First-principles data

We ran PBEsol on r2SCAN+rVV10 geometries on an unsupported 6-cation-layer ZrO$_{2}$ (101) slab cleaved from the tetragonal P42/nmc phase (indexed on a 3.6 × 3.6 × 5.2 Å cell, with 2 H2O taken up on each face, doped with 2 Gd for Zr and 1 O vacancy per 45 Å² cell, dopants in the second cation layer) (remark: not checked against measurements; includes a lasting rearrangement of the host; sensitive to the arrangement of H) and found that its change on doping in the vacuum-level step (face near the dopants minus far face) is -0.65 eV.
We ran r2SCAN on r2SCAN+rVV10 geometries on a free-standing (010) film of 6 cation layers cut from polar orthorhombic (Pca21) HfO2 (polar axis c, 2×1 cell, bare, doped with 1 La for Hf and 1 interstitial H per 53 Å² cell, dopants in the middle layers) (remark: not checked against measurements; its sign can depend on which middle layer the dopants took) and found that its change on doping in the vacuum-level step (face with the higher vacuum level before doping minus face with the lower vacuum level before doping) is -0.71 eV.
When a substrate-free ZrO$_{2}$ film with a thickness of 6 cation layers, cut parallel to the (001) plane of the polar Pca21 crystal (1×2 slab, polar c axis, OH⁻ and H⁺ adsorbed on the positive and negative faces respectively (2 each), 1 Ba-for-Zr substitution and 1 O vacancy, counts per 53 Å² cell, dopants mid-slab) is calculated with r2SCAN on r2SCAN+rVV10 geometries (remark: not checked against measurements; sensitive to the arrangement of H; its sign can depend on which middle layer the dopants took), the change on doping in the vacuum-level step (polarization's positive face minus polarization's negative face) is -0.32 eV.
When a free-standing (-111) film of 6 cation layers cut from monoclinic (P21/c) Hf0.5Zr0.5O2 (Hf and Zr in alternate planes, with 2 H2O taken up on each face, doped with 2 Y for Hf and 1 O vacancy per 44 Å² cell, dopants in the second cation layer at the face with the higher vacuum level before doping) is calculated with LDA on r2SCAN+rVV10 geometries (remark: not checked against measurements; sensitive to the arrangement of H), the change on doping in the vacuum-level step (face with the higher vacuum level before doping minus face with the lower vacuum level before doping) is -0.13 eV.
When an unsupported (001) nanosheet comprising 6 cationic layers of m-Hf$_{0.5}$Zr$_{0.5}$O$_{2}$ (P21/c) (Hf and Zr alternating by plane, 2×1 in-plane cell, bare surfaces, substitutional Ba on Hf (1) and O vacancies (1) per 53 Å² cell, dopants in the middle of the film) is calculated with LDA on r2SCAN+rVV10 geometries (remark: not checked against measurements; its sign can depend on which middle layer the dopants took), the change on doping in the vacuum-level step (face with the higher vacuum level before doping minus face with the lower vacuum level before doping) is -0.56 eV.
When a substrate-free ZrO$_{2}$ film with a thickness of 6 cation layers, cut parallel to the (001) plane of the polar Pca21 crystal (P along c, 1×2 supercell, 2 × (OH⁻ on the P+ face, H⁺ on the P− face), 1 Al_Zr and 1 F_O per 53 Å² cell, dopants in the surface cation layer of the P− face) is calculated with PBEsol on r2SCAN+rVV10 geometries (remark: not checked against measurements; sensitive to the arrangement of H), the change on doping in the vacuum-level step (polarization's positive face minus polarization's negative face) is -0.97 eV.
We ran PBEsol on r2SCAN+rVV10 geometries on a free-standing (111) film of 6 cation layers cut from polar orthorhombic (Pca21) Hf0.5Zr0.5O2 (polar axis c, Hf and Zr in alternate planes, with 1 × (OH⁻ added on the positive face and H⁺ added on the negative face), doped with 1 Ti for Hf per 45 Å² cell, dopants in the middle layers) (remark: not checked against measurements; sensitive to the arrangement of H; its sign can depend on which middle layer the dopants took) and found that its change on doping in the vacuum-level step (polarization's positive face minus polarization's negative face) is -0.06 eV.
When a substrate-free HfO$_{2}$ film with a thickness of 6 cation layers, cut parallel to the (010) plane of the polar Pca21 crystal (polar axis c, 2×1 cell, bare, 2 Gd for Hf and 1 O vacancy per 53 Å² cell, dopants in the middle layers) is calculated with PBEsol on r2SCAN+rVV10 geometries (remark: not checked against measurements; includes the doped film's leaving its phase; its sign can depend on which middle layer the dopants took), the change on doping in the vacuum-level step (face with the higher vacuum level before doping minus face with the lower vacuum level before doping) is -0.32 eV.